First-principles data

According to HSE06, a neutral P vacancy (site 7 of 8) in InGaP2 in R3m (48-atom cell, from the pure elements) (remark: doubtful: it includes the strain energy of another functional's geometry) has an E_form of 3.58 eV.
According to PBEsol, the (001) surface of Ti3MoPt in Cmcm (4.4 Å film) has a surface energy per unit area of 2.28 J m-2.
According to PBEsol, LiAgSc₂Se₄ in I4̄, No. 82 has a calculated E_gap of 1.76 eV.
According to HSE06, a MgY₃Ir₂RhZn₂(0 1 0) slab in Amm2, No. 38 (18.5 Å thick) has an average DOS within approximately ±0.2 eV of the Fermi level of 0.361 states/eV per atom.
At the HSE06 level, MnPd₃Ga₂ in P4/mmm, No. 123 shows a calculated E_gap of 0.00 eV.
At the HSE12 level, Zr3NbTa2Au4 in Amm2 shows a calculated E_gap of 0.00 eV.
At the PET-OMat-S (machine-learned potential) level, AuCu4 in I4/mmm (remark: without LO-TO splitting) shows a top zone-centre optical mode of 230 cm⁻¹.
At the r2SCAN level, Li substituting for Cu (site 1 of 2) in Ba2YCu4O8 in Cmmm (12.5% Li) shows an average DOS within approximately ±0.4 eV of the Fermi level of 0.265 states/eV per atom.